Calculated properties

HSEsol predicts that the (110) facet of Sc₃BiTe₂ [I4/mmm] (film thickness 11.7 Å) has an E_vac − E_F of 3.5 eV.
r2SCAN meta-GGA predicts that a Li_Ga center in LaScGa₂ [P4/mmm] (with 5% lithium) has a DOS within ~0.4 eV of E_F of 0.591 states/eV per atom.
DFT (PBEsol) predicts that the (010) facet of CaBiS₂Br [C2/m] (film thickness 6.0 Å) has a surface energy γ of 0.7 J m⁻².
HISS predicts that the (100) facet of CaTl₂Br₄ [C2/m] (film thickness 6.1 Å) has an ionization potential of 7.2 eV.
SOGGA predicts that an Au_Mg center in ordered Mg₀.₅Zn₀.₅Ag [Fm3̄m] (sublattice concentration 1/8) has a DOS within ~0.4 eV of E_F of 0.284 states/eV per atom.
DFT (PBEsol) gives Ca₂AlBiO₆ [P2₁/c] a Debye temperature (elastic) of 544.0 K.
HSE06 hybrid DFT predicts that a Pt_Cu⁰ center (site 1 of 3) in Pt₃Cu₅ [R3̄m] (32-site supercell) has a DOS within ~0.4 eV of E_F of 0.371 states/eV per atom.
DFT (PBEsol) gives AuSnBi [P3m1] a V/N of 26 A^3/atom.
r2SCAN meta-GGA predicts that SnC6Si [I-4] has an E_form of 0.7 eV per atom.
MS-B86bl gives the (101̄1) facet of Mg₃Ga [R3̄m] (film thickness 10.4 Å) a calculated band gap E_g of 0.0 eV.
SevenNet-l3i5 (machine-learned potential) gives Nb₈Ru₃IrCo₁₂ [R3̄m] a V/N of 14 A^3/atom.
TM gives the (110) surface of CoFe [Pm-3m] (5.9 Å film) (remark: doubtful: it includes the strain energy of another functional's geometry) a surface energy γ of 3.0 J m⁻².
HSE06 hybrid DFT predicts that HHgOF [Pmn2₁] (remark: doubtful: it includes the strain energy of another functional's geometry) has an E_form of -1.0 eV per atom.
DFT (PBEsol) predicts that the (100) facet of ZrTaRu [I4mm] (film thickness 11.1 Å) has an E_vac − E_F of 4.0 eV.
DFT (PBEsol) gives the (010) facet of UMoC₂ [Pnma] (film thickness 7.9 Å) a surface energy γ of 3.2 J m⁻².
DFT-LDA predicts that the (100) facet of BaSrBiF₂ [I4mm] (film thickness 4.1 Å) (remark: doubtful) has an E_vac − E_F of 3.1 eV.
r2SCAN meta-GGA gives the (112̄0) facet of LaZn₂As₂ [P3̄m1] (film thickness 8.5 Å) a surface energy γ of 0.8 J m⁻².
SevenNet-l3i5 (machine-learned potential) predicts that Rb₂KOCl [Cmcm] has an isotropic shear modulus μ (Hill approximation) of 9.19 GPa, an E_Hill of 23.22 GPa, a Poisson's ratio ν_H in the Hill approximation of 0.264, a polycrystalline longitudinal sound velocity of 3.183 km s⁻¹, a speed of sound (shear waves, polycrystal) of 1.803 km s⁻¹ and a Debye temperature (elastic) of 190.6 K.
r2SCAN+rVV10 gives Ti₃MoRuCo [P4mm] a DOS within ~0.4 eV of E_F of 0.737 states/eV per atom.
MS-PBEl predicts that a Ge_Ga center (next to 3 As and 1 P) in ordered GaP₀.₁₂₅As₀.₈₇₅ [I4̄2m] (sublattice concentration 1/16) (remark: doubtful: it includes the strain energy of another functional's geometry) has a substitution energy of 1.4 eV.
DFT (PBEsol) predicts that InGa7As3Sb5 [Pm] has a calculated HOMO-LUMO gap of 0.000 eV.
DD-r2SCANH predicts that an Oᵢ⁰ center in SnB₂TiO₆ [R3̄] (40-site supercell) has a calculated largest spacing between adjacent energy levels near the Fermi level of 3.447 eV and a calculated HOMO-LUMO gap of 3.447 eV.
r2SCAN meta-GGA gives the (110) facet of Ca₄FeO₅ [I4/m] (film thickness 10.4 Å) a ⟨d_NN⟩ of 2.182 Å, a separation of the film's two opposite outermost atomic planes of 9.178 Å and a shortest interatomic distance d_min of 1.977 Å.
DFT-LDA gives a Br_Se center (4-fold site) in Chevrel-phase Mo₆BiSe₈ (sublattice concentration 1/16) (remark: doubtful: the cells may differ in a second way, such as a distortion that only some of them made, so their differences needn't come from the stated change) a DOS within ~0.4 eV of E_F of 0.359 states/eV per atom.
EV93 gives a Sc_Fe center in tetragonal FeSi₂ (with 25% scandium) a DOS within ~0.4 eV of E_F of 0.468 states/eV per atom, an electron spin polarization in an energy window around E_F of 29.30 %, a M_tot per cell of 4.408 μ_B and a maximum atom-resolved spin moment of 1.241 μ_B.
HSE03 gives a (11-20) film of Au2InSn (about 8 Å thick (on the ordered crystal's own axes), with Al for the outermost In) an E_vac − E_F of 4.6 eV.
r2SCAN meta-GGA predicts that Rb₂ReBr₆ [Fm3̄m] (remark: not the ground state) has an E_form of -1.4 eV per atom.
DFT (PBEsol) gives a V_Ag⁰ center in Pd₆AgSb [P4/mmm] (32-site supercell) a DOS within ~0.4 eV of E_F of 0.836 states/eV per atom.
SCAN+rVV10 predicts that the (010) facet of ordered Mg₀.₅Cd₀.₅S [Pmmn] (film thickness 7.9 Å) has an ionization potential of 5.6 eV.
HSE06 hybrid DFT gives the (100) surface of GdCuOSe [P4/nmm] (7.8 Å film) an electron affinity of 2.2 eV.
HSE06 hybrid DFT gives C substituting for O in alpha-SnO [P4/nmm] (1 in 16) (remark: doubtful: the average over energy may be far from the value at the Fermi level itself, and can even change the other way) a DOS within ~0.4 eV of E_F of 0.073 states/eV per atom.
r2SCAN+rVV10 predicts that the (101) facet of RhCu₄Al₅ [P4/m] (film thickness 10.9 Å) has an E_vac − E_F of 4.5 eV.